Computed values

Compound; Symmetry; System; Method; Remark; Result
bixbyite indium oxide; Ia-3; indium-site boron (B_{In}), In site with C2 symmetry, +2 charge state, B off-center, free-carrier scattering neglected, defect concentration 1×10²⁰ cm⁻³; PBEsol (partly with r2SCAN force constants) + T-matrix and Boltzmann transport; "the same calculation in r2SCAN missed its lab check on dopants that give free carriers; the defect's scattering is probably a little low"; "lattice thermal conductivity at 300 K (free paths limited by boundaries to 20 nm) 2.93 W/(m K); lattice thermal conductivity at 300 K (free paths limited by boundaries to 100 nm) 4.44 W/(m K); lattice thermal conductivity at 300 K (free paths limited by boundaries to 1000 nm) 7.15 W/(m K)"
tetragonal rutile tin dioxide; -; oxygen-site phosphorus (P_{O}), P shifted off its lattice site (interstitial-like, adjacent vacancy), net defect charge +3, no phonon scattering by carriers, direction-averaged; PBEsol (partly with r2SCAN force constants) + T-matrix and Boltzmann transport; "the same calculation in r2SCAN missed its lab check on dopants that give free carriers; the defect's scattering is probably a little low"; "lattice thermal conductivity at 300 K (1e17 defects/cm³) 38.3 W/(m K); lattice thermal conductivity at 300 K (1e18 defects/cm³) 37.5 W/(m K); lattice thermal conductivity at 300 K (1e19 defects/cm³) 32.2 W/(m K); lattice thermal conductivity at 300 K (1e20 defects/cm³) 16.9 W/(m K); lattice thermal conductivity at 300 K (1e21 defects/cm³) 5.66 W/(m K)"
cubic diamond (carbon); -; substitutional selenium atom (Se_{C}), charge state +1, 1 unpaired electron, free-carrier scattering neglected; r2SCAN + T-matrix and Boltzmann transport; "this method missed its lab check on dopants that give free carriers; leaves out scattering by the defect's spin or reorientation"; "lattice thermal conductivity at 300 K (1e17 defects/cm³) 2300 W/(m K); lattice thermal conductivity at 300 K (1e18 defects/cm³) 2040 W/(m K); lattice thermal conductivity at 300 K (1e19 defects/cm³) 1210 W/(m K); lattice thermal conductivity at 300 K (1e20 defects/cm³) 376 W/(m K)"
4H-silicon carbide; -; carbon-site lanthanum (La_{C}), 4H, h-site C, charge +2, 1 unpaired electron, La off-site, no free-carrier scattering, 1×10²⁰ cm⁻³, direction-averaged; HSE06 (partly with r2SCAN force constants) + T-matrix and Boltzmann transport; "the same calculation in r2SCAN missed its lab check on dopants that give free carriers; leaves out scattering by the defect's spin or reorientation; from a small supercell, whose images affect the defect strongly"; lattice thermal conductivity at 300 K (with only the defect's mass change) 154 W/(m K)